Simulation summary

Q: What does DFT (PBEsol) give for InAlSb2 (Cm)?
A: The shortest interatomic distance involving In is 2.976 angstrom.